Computed values

Mn8Fe3NiAs4 in P-43m | PET-OMat-S (machine-learned potential) | G_Hill 53.78 GPa | E_Hill 145.8 GPa | maximum phonon frequency at Γ (simulation cell) 281.0 cm-1 | ΔE_mix vs. F-43m Mn2FeAs and F-43m Mn2NiAs -1.100 meV/atom | VRH Poisson's ratio 0.355 | polycrystalline longitudinal sound velocity 5.332 km s⁻¹
Ba1 Sb2 Zn2 in I4/mmm, Te substitutional on Sb, 1 in 10 | HSE06 (remark: doubtful: it includes the strain energy of another functional's geometry) | substitutional energy -0.31 eV
(010) As2 In1 K2 Li1 surface in Cmce, 7.8 Å film | TM | electron affinity χ 1.32 eV
O7 Sr1 Ti3 in P21/m | evGW0@PBEsol | onset energy of strong light absorption (abs. coeff. 10/μm) 5.787 eV | optical reflectance for 589 nm light 12.40 % | real refractive index (589 nm) 2.087 | imaginary part of the refractive index at 589 nm 0.000 | real refractive index (193 nm) 3.076 | imaginary part of the refractive index at 193 nm 0.864
Al1 Mo2 in P-3m1 | v2-sregTM | calculated bandgap 0.00 eV
Hf4 S1 Se1 Te6 in P3m1 | r2SCAN+D3(BJ) | G_Hill 19.58 GPa | E_Hill 47.30 GPa | ΔE_mix vs. P-3m1 Hf2SeTe3 and P-3m1 Hf2STe3 -0.701 meV/atom | VRH Poisson's ratio 0.208
ordered Zn0.25Cd0.75Te in P-43m | PBEsol | atomic volume 32.3 Å3/atom
(11-20) Rh1 S2 Te1 surface in R-3m, 8.8 Å film | HSE06 | workfunction 4.83 eV
(10-10) Cu3 Sn1 surface in P63/mmc, 4.8 Å film | HSE06 (remark: doubtful) | electronic density of states near the Fermi level (within about 0.2 eV) 0.298 states/eV per atom
θ-TaN, H substitutional on N, 5.56% H | HSE12 | electronic density of states near the Fermi level (within about 0.4 eV) 0.158 states/eV per atom
NiTa2O6 in P42/mnm, Mn substituting for Ta, 1 in 8 | HISS (remark: doubtful) | total spin moment per cell 10 Bohr magnetons
HfZrTi2S8 in P-1 | HSE06+D3 | atomic volume 21.1 Å3/atom
Mn4 Nb1 P2 in P42/mnm | r2SCAN+rVV10 (remark: doubtful: it includes the strain energy of another functional's geometry) | E_form -0.43 eV per atom
Se2 Te1 Zn3 in P3m1, neutral O interstitial defect, 48-atom cell, from the pure elements | r2SCAN+D3(BJ) | formation enthalpy -0.34 eV
MnCu2O5 in C2/m, neutral Cu vacancy (4-fold site), 32-atom cell | PBEsol | electronic density of states near the Fermi level (within about 0.4 eV) 0.466 states/eV per atom | spin polarization P close to the Fermi level -15.02 % | total spin moment per cell 1.972 Bohr magnetons | maximum spin magnetic moment on a single atom 0.281 Bohr magnetons
As2 Ba2 Mg1 in Cmc21 | r2SCAN | conduction-band effective mass 0.43 m₀
Al3 Hf2 Zn1 in R-3m | PBEsol | electronic density of states near the Fermi level (within about 0.4 eV) 0.446 states/eV per atom
N1 Ti1 V1 in P3m1, neutral vacant Ti site, 27-atom cell | BEEF-vdW | electronic density of states near the Fermi level (within about 0.4 eV) 0.672 states/eV per atom
Au1 Ba1 Sn3 in I4mm | r2SCAN+SOC | electronic density of states near the Fermi level (within about 0.4 eV) 0.287 states/eV per atom
PdCuSn2 in P-3m1 | HSE06 | electronic density of states near the Fermi level (within about 0.4 eV) 0.278 states/eV per atom
Bi4 Ni4 Ti3 in I-42m | HSE06 | theoretical density 9.507 g cm⁻³ | avg. NN distance rNN 2.541 Å | lattice parameter a 5.990 Å | unit-cell edge length c 11.82 Å | average distance between Ni and its 7 nearest neighbours 2.568 Å
C1 Hf8 N5 in P1, O substitutional on N (site 4 of 5), 1 in 10 | LDA | electronic density of states near the Fermi level (within about 0.4 eV) 0.456 states/eV per atom
Co2 Ge1, thin (100)-oriented layer, about 7 Å thick, with Ni for the outermost Co | HSE06 | electronic density of states near the Fermi level (within about 0.2 eV) 0.198 states/eV per atom | spin polarization P close to the Fermi level 11.96 % | maximum spin magnetic moment on a single atom 1.914 Bohr magnetons
(010) Co2 O7 P2 surface in P21/c, 9.7 Å film | HSE06 (remark: not the ground state) | ionisation energy 7.70 eV